Compound  Symmetry  Case  Theory  Result
Bi2O2Se  I4/mmm  under uniaxial strain of -2.4% in the [001] direction, other dimensions fixed  PBEsol+D3(BJ)  lowest optical phonon frequency at Γ (imaginary shown as negative) 78.80 cm-1
NbSi5C6  P3m1  -  PET-OMat-S (machine-learned potential)  ΔE_f -0.11 eV atom⁻¹